First-principles data

| Formula | Case | Method | Remark | Result |
|---|---|---|---|---|
| β-Si3N4(0001) (NH2: 6.0 nm⁻², NH: 6.0 nm⁻²) | band of the bend of NH bonded to two Si (the 4th highest in wavenumber of 4 such; one mode per cell) at the reacting site after the step N-HfCl3* + NH3 → N-HfCl2(NH2)* + HCl (earlier: HfCl4 binds at N-H and loses Cl as HCl), in-plane cell area of 1.5 nm² | DFT-PBEsol | not checked against measurements; the product may have lower forms; less sure, as it couples to atoms that were held | infrared intensity (per cell, field normal to the surface) 4.1 km/mol |
| a-SiO2 (4.1 OH/nm²) | band of the antisymmetric C-H stretch of CH3 bonded to N (the higher in wavenumber of 2 such; 4 modes per cell) at the reacting site before the step O-H* + O-Hf(C5H5)(NMe2)2* → (O)2Hf(C5H5)(NMe2)* + HNMe2 (earlier: HfCp(NMe2)3 binds at O-H and loses NMe2 as HNMe2), in-plane cell area of 1.5 nm² | DFT-PBEsol | not checked against measurements; one small patch, and a learned potential made the glass | infrared intensity (per cell, field normal to the surface) 12 km/mol |
| 2×1 Si(001) surface (clean except at the reaction site) | band of the bend of SiH bonded to Ge and two Si (the higher in wavenumber of 2 such; one mode per cell) at the reacting site before the step H* + Cl* → HCl(g) (at the two atoms of one dimer (Si-H and Ge-Cl)), in-plane cell area of 2.4 nm² | r2SCAN+rVV10 | not checked against measurements; this method's intensities are noisy on Si and Ge, and weak ones by twofold or more | infrared intensity (per cell, field normal to the surface) 0.0 km/mol |
| bare (0001)-oriented Ru | band of the in-plane vibration of H bonded to three Ru (the lower in wavenumber of 2 such; one mode per cell) at the reacting site after the step EtSH → SEt* + H* (EtSH dissociates at a bond to H), in-plane cell area of 1.0 nm² | r2SCAN+rVV10 | not checked against measurements; the product may have lower forms | infrared intensity (per cell, field normal to the surface) 0.0 km/mol |
| (NH2 + H)/AlN(10-10) at full coverage (one NH2 atop each surface Al, one H atop each surface N) | band of the antisymmetric N-H stretch of weakly hydrogen-bonded NH2 bonded to Al (4 modes per cell) at the reacting site before the step N-H* + Hf(NMe2)4 → N-Hf(NMe2)3* + HNMe2, in-plane cell area of 0.9 nm² | r2SCAN+rVV10 | not checked against measurements | infrared intensity (per cell, field normal to the surface) 1.4 km/mol |
| hydroxylated monoclinic HfO2(-111), with 2.3 terminal OH and 2.3 bridging OH per nm² | band of the bend of OH bonded to two Hf (the highest in wavenumber of 3 such; one mode per cell) at the reacting site after the step OH* + EtSH → SEt* + H2O, 1.3 nm² cell | DFT-PBEsol | not checked against measurements; the product may have lower forms; rough, from few k-points | infrared intensity (per cell, summed over both in-plane directions) 100 km/mol |
| otherwise H-passivated (110) surface of Ge | band of the antisymmetric stretch of H bonded to Ge and Si (one mode per cell) at the reacting site after the step SiH3* → SiH* + H2(g) (at two bonded surface atoms (Ge-SiH3 and Ge-H)), in-plane cell area of 1.4 nm² | DFT-PBEsol | not checked against measurements; the product may have lower forms | infrared intensity (per cell, field normal to the surface) 18 km/mol |
| hydroxylated α-Al2O3(0001) slab bearing 15.3 bridging OH per square nanometer of surface | band of the bend of OH bonded to two Al (the 2nd highest in wavenumber of 3 such; 2 modes per cell) at the reacting site after the step O-H* + SiMe3(NMe2) → O-SiMe3* + HNMe2, in-plane cell area of 1.4 nm² | DFT-PBEsol | not checked against measurements; the product may have lower forms; less sure, as it couples to atoms that were held | infrared intensity (per cell, field normal to the surface) 9.6 km/mol |